gallium(III) arsenide (space group F4̄3m), interstitial nickel at the 90° Shockley partial with an gallium core, Burgers vector 1/6⟨112⟩, line along ⟨110⟩, glide plane (111), core structure: glide set, with the double-period reconstruction, one defect per 16.0 Å of line | HSE06 on r²SCAN geometries (remark: not checked against measurements; includes the potential of a charged line, which depends on the cell) | core-site defect level (+2/+1) above bulk Ev: 0.51 eV
α-cristobalite SiO2(101) with 4.9 single silanols per nm², band of the bend of OH bonded to Hf and Sn (mixed with the Sn-O stretch of OH bonded to Hf and Sn; the lower in wavenumber of 2 such; one mode per cell) at the reacting site after the step Sn-O-H* + HfCl4 → Sn-O-HfCl3* + HCl (earlier: SnCl4 binds at O-H and loses Cl as HCl, then H2O replaces the grafted group's Cl with OH, releasing HCl (three times)), 1.6 nm² cell | GGA-PBEsol (remark: such values missed their lab check in r2SCAN+rVV10; the product may have lower forms; less sure, as it couples to atoms that were held) | harm. freq.: 431 cm-1